Calculated properties

BaPd2CTe (P4mm) by PET-MAD-S 1.6 (machine-learned potential) -> elastic modulus C44 23.45 GPa